Formula & Space group & System & Method & Result & measured \\
\hline
Ta$_3$Al(221) surface & Pm-3n, no. 223 & - & DFT (r2SCAN) & surface energy 2.4 J/m² & - \\
Mg$_3$Ag$_2$ & I4/mmm, no. 139 & - & DFT (r2SCAN) & density 5.12 g/cm³; energy above competing phases 6 meV/atom; cohesive energy 2.35 eV/atom; states at Fermi level 0.26 per eV per atom & - \\
orthorhombic Sr$_2$Ge(102) surface & - & - & DFT (r2SCAN) & surface energy 0.7 J/m² & - \\
Ga3SiCN3 & Pm & - & BSE on r²SCAN & linear dichroism of the C K edge 2.80 Mb; depth of the C K edge's first peak under the conduction band by the Bethe-Salpeter equation -2.5 eV & - \\
LiCu$_2$AsS$_4$ & I-42m, no. 121 & - & Boltzmann equation in r²SCAN & ratio of the best direction's lattice thermal conductivity to the worst's at 300 K by the Boltzmann equation in r2SCAN 1.07; lattice thermal conductivity in its worst direction at 300 K by the Boltzmann equation in r2SCAN 4.66 W/(m K); mean width of the phonons, as a share of their frequency, in r2SCAN at 300 K 3.7 %; mean lattice thermal conductivity at 300 K by the Boltzmann equation in r2SCAN 4.76 W/(m K) & - \\
ordered Hg$_{0.25}$Zn$_{0.75}$S & Pmn2$_1$, no. 31 & - & hybrid DFT (HSE06) & volume 21 Å³ per atom & - \\
PbB$_4$O$_7$(010) surface & Pmn2$_1$, no. 31 & - & DFT (r2SCAN) & surface energy 0.8 J/m² & - \\
double perovskite Ba$_2$GdNbO$_6$ & I4/m, no. 87 & - & Meep, on r²SCAN with the gap of HSE06 & contrast of the mask's dense lines 99.9 %; mask's difference in best focus between two pitches 11.4 nm & - \\
hexagonal WSi2 & P6222 & - & DFT (r2SCAN) & lattice thermal conductivity along a at 300 K by the Boltzmann equation in r2SCAN 12.61 W/(m K); lattice thermal conductivity along b at 300 K by the Boltzmann equation in r2SCAN 12.61 W/(m K); lattice thermal conductivity along c at 300 K by the Boltzmann equation in r2SCAN 17.89 W/(m K); free path beyond which half of the heat is carried at 300 K by the Boltzmann equation in r2SCAN 72.6 nm; mean lattice thermal conductivity with one isotope of each element at 300 K by the Boltzmann equation in r2SCAN 14.61 W/(m K); share of the heat-carrying phonons' scattering that is by four-phonon collisions at 300 K by the Boltzmann equation in r2SCAN 1.8 % & WSi2 (I4/mmm): thermal conductivity 47.7 W/(m K) (293 K) \\
Cu$_2$HgGeSe$_3$S & Cm, no. 8 & - & hybrid DFT (HSE06) & volume 23 Å³ per atom & - \\
Li2LaNb2O7 & I4/mmm & (103) surface & DFT (r2SCAN) & work function 3.1 eV & - \\
Li$_2$TaN$_2$F(001) surface & Pmmn, no. 59 & - & r²SCAN+rVV10 & surface energy 0.8 J/m² & - \\